r2SCAN meta-GGA gives a (010) slab of CoMn₃Sc₂ in Cmcm an E_surf of 1.66 J m⁻². r2SCAN meta-GGA gives V_{In}⁰ in InNaTe₂ in I4/mcm a change in net magnetic moment per vacancy of 1 Bohr magnetons. HSE06 hybrid DFT predicts that La8MgGa7O24 in P-1 has a mean atomic volume of 11.9 Å^3/atom. r2SCAN+rVV10 gives AlNd₅Te₄ in I4/m an incompressibility of 60 GPa.